hybrid DFT (HSE06) run on Ba2 S2 Te2 Zr1 (space group I4/mmm), -1.5% uniaxial strain parallel to [001] finished: atomic volume = 31.2 Å³/atom
DFT (PBEsol) run on Hf2NbC2N (space group Imm2) finished: atomic volume = 11.6 Å³/atom